Computed values

InGaZnO4 (amorphous), Ga atom (neighbours O at 1.83, 1.85, 1.86 and 1.87 Å; nearest metal Zn at 2.88 Å; 3.97 Å from the defect) at interstitial H (charge +1; as a hydroxyl; nearest metals In at 2.6 Å, Ga at 2.7 Å, Zn at 2.7 Å, Zn at 2.8 Å and Ga at 3.0 Å) by LAK ΔSCF on r2SCAN geometries (remark: not checked against measurements; a learned potential made the glass; without the cell's charged background, about 0.2 eV higher per unit of positive charge) → Ga 2p binding energy relative to the average for gallium in the defect-free film -0.15 eV
the gas-phase dissociation SnF(NH2)⁺ → SnF + NH2⁺ by ωB97M-V//ωB97X-D3(BJ) (remark: not checked against measurements) → 0 K dissociation energy 5.37 eV
amorphous Al2O3 surface with an OH density of 7.2 nm⁻², reaction O-H* + Ru(tmm)(CO)3 → O-Ru(CO)3(tmm·H)* (Ru(tmm)(CO)3 = tricarbonyl(trimethylenemethane)ruthenium) at a full inhibitor layer of (dimethylamino)trimethylsilane (bound by SiMe3(NMe2) + H* → SiC3H9* + C2H7N; 2.7 per nm²), less one molecule per cell,, 1.11 nm² periodic slab, gas held at 10 Pa by transition-state theory on optB88-vdW//r2SCAN+rVV10 (remark: not checked against measurements; one patch of a glass that a learned potential made; the slab has a lower form; with estimated vibrations) → Arrhenius activation energy of the reaction from the adsorbed state at 250 °C 1.23 eV, common logarithm of the forward reaction rate coefficient (per second, from the adsorbed state) at 250 °C 0.5, base-10 logarithm of the reverse rate coefficient in s⁻¹ at 250 °C 3.1, lg(rf / s⁻¹) per site, reverse reaction excluded, T = 250 °C -4.8
neutral Ag atom interacting with a neutral La atom in vacuum, lowest-lying state found, classical elastic scattering, repulsive part of the interaction, Ag initially at rest, vs. La lab kinetic energy by scalar-relativistic r2SCAN (remark: not checked against measurements) → nuclear stopping cross section per target atom at a projectile energy of 229 eV 593 eV Å², nuclear stopping cross section per target atom at a projectile energy of 686 eV 1180 eV Å², nuclear stopping cross section per target atom at a projectile energy of 2288 eV 2290 eV Å², nuclear stopping cross section per target atom at a projectile energy of 6863 eV 3720 eV Å²
amorphous In-Ga-Zn oxide (In:Ga:Zn = 2:2:1), In atom (bonded to 6 O; 3.12 Å from the defect) at interstitial H (charge -1; as H on metal; nearest metals In at 1.9 Å, In at 2.0 Å, In at 2.8 Å, In at 3.1 Å and In at 3.4 Å) by LAK on r2SCAN geometries (remark: such values missed their lab check, which had only other elements; a learned potential made the glass; usually not the lowest form at this charge; the sign means little, as η is near 1) → ¹¹⁵In quadrupole coupling C_Q (eQV_zz/h) -149 MHz
GaN (wurtzite), Mg content 8.33% and Nb content 4.17% of cation sites, cell and ions relaxed to zero stress, single Ga42Mg4Nb2N48 SQS cell by r2SCAN+rVV10 → effective coordination number around Ga 4.0, mean Ga bond length 1.946 angstrom, effective coordination number around Mg 4.0, mean Mg bond length 2.043 angstrom, effective coordination number around Nb 3.9, mean Nb bond length 1.945 angstrom
bare, unpassivated (100) MgO, surface Mg atom (bonded to 5 O, and to Cl of the adsorbate; 0.3 Å above the adsorbate-free surface's top heavy atom) beside reacted SiMe3Cl (split into C3H9Si (on O) and Cl (on Mg)), θ = 0.71 nm⁻² by r2SCAN+rVV10 (remark: other products may be lower) → smallest bonded Mg–O distance 2.13 angstrom, largest bond length d(Mg–O) 2.40 angstrom, distance from surface Mg to the bonded Cl atom of the adsorbate 2.39 angstrom
monoclinic hafnium(IV) oxide, pair made of Ti replacing Hf and the O vacancy, O site (3 × Hf, 2.04–2.14 Å), q = +2 by DFT (r2SCAN) (remark: such values missed their lab check) → initial-state shift in O 1s core-electron binding energy (ΔCEBE) from its perfect-crystal value, for a single atom 3.0 Å from the defect center 0.63 eV, initial-state shift in O 1s core-electron binding energy (ΔCEBE) from its perfect-crystal value, for a single atom 3.1 Å from the defect center 0.40 eV, initial-state shift in O 1s core-electron binding energy (ΔCEBE) from its perfect-crystal value, for a single atom 3.2 Å from the defect center 0.55 eV, initial-state O 1s ΔBE referenced to the defect-free host (1 atom, distance to defect center 3.3 Å, algebraic minimum over 2 nonequivalent sites at that distance) 0.41 eV, O 1s BE shift vs. defect-free bulk in the initial-state approximation (single atom 3.3 Å from the defect centre, higher-valued of 2 environments at this distance) 0.92 eV, initial-state shift in O 1s core-electron binding energy (ΔCEBE) from its perfect-crystal value, for a single atom 5.2 Å from the defect center 0.74 eV